DFT results

Formula; Case; Functional; Remark; Result
H2/hydroxylated m-ZrO2(-111), bridging OH density 4.5 nm⁻²; coverage 0.75 per nm², intact; r2SCAN+rVV10; -; "net Bader charge of the adsorbate 0.00 e; adsorption-induced change in vacuum level, ΔE_vac -0.05 eV"
the Al vacancy on Al/Nb-terminated D022 Al3Nb(112); ideal cut; r2SCAN meta-GGA; "not checked against measurements; its lowest form is Nb vacancy plus Nb on Al's site; uses lower magnetic states in which it wasn't relaxed"; "Vineyard attempt frequency along [11-1] 9.8 THz; magnitude of the imaginary frequency at the saddle point, along [11-1] 4.1 THz"
amorphous phase of Si4O5N2; one CH4 molecule, at one cell's bottleneck, in a ring of 6 Si, 1 N and 5 O atoms, centred 1.97 Å from the nearest atom of the undisturbed glass, closest contact H to N 2.04 Å; r2SCAN+rVV10; "not checked against measurements; a learned potential made the glass"; "permeation barrier (highest point on the lowest-barrier path through the glass, relative to the free gas) 2.80 eV; diffusion barrier (highest point on the lowest-barrier path through the glass, relative to the lowest-energy site) 3.12 eV; zero-point energy (ZPE) correction to the energy barrier for permeation 0.19 eV"
the gas-phase reaction MoOF4 + SiH(NH2)3 → MoH(OSi(NH2)3)F4; "second reactant: a molecular model of a hydride on nitride; surface modeled: silicon nitride"; transition-state theory with Eckart tunneling on PBE0-D3(BJ)//ωB97X-D3(BJ); "not checked against measurements; another of the model's groups binds in the highest saddle, which may lie too low"; "log10 k_HPL at 100 °C (k in cm³/molecule/s) -24.1; log10 k_HPL at 200 °C (k in cm³/molecule/s) -22.5; log10 k_HPL at 300 °C (k in cm³/molecule/s) -21.3; log10 k_HPL at 400 °C (k in cm³/molecule/s) -20.5"